Calculated properties

Q: What does DFT-PBEsol give for MnP-type WP (001) (6.2 Å film)?
A: The surface energy γ is 2.50 J/m2.

Task: estimate the DFT-r2SCAN result for B3 AlAs (110) (6.0 Å film).
Answer: surface energy γ 0.91 J/m2